Calculated properties

1. Yb/BAs(001) metal-semiconductor junction: r2SCAN with HSE06 band edges (remark: this method failed a lab check: a barrier's change between two contacts on one III–V crystal; this method failed a lab check: a barrier's change between two nitrides or other such compounds on Si or Ge) n-type Schottky barrier height 1.25 eV, p-type Schottky barrier height 0.508 eV
2. NbSi2 on InAs(001): r2SCAN with HSE06 band edges (remark: this method failed a lab check: a barrier's change between two contacts on one III–V crystal; this method failed a lab check: a barrier's change between two nitrides or other such compounds on Si or Ge) n-type Schottky barrier height -0.328 eV, p-type Schottky barrier height 0.577 eV